GGA-PBE gives Sn2GeSeTe2 (P3m1) a V/N of 30.0 Å³/atom. r²SCAN predicts that an ultrathin sheet of W3Te2S4 (remark: doubtful: the cell and its end members may not have kept one structure) has an E_mix (reference: WTe2 and WS2 sheets of the same type) of 10.23 meV per atom.